Simulation summary

Co1 Ge1 Nb1(010) slab (Pnma), slab thickness = 5.6 Å by DFT (PBEsol) => electron work function 4.59 eV
InSbTe2, S substituting for Te (5-fold site) in a sheet, 1 in 16 by DFT (r2SCAN) => electron work function 4.01 eV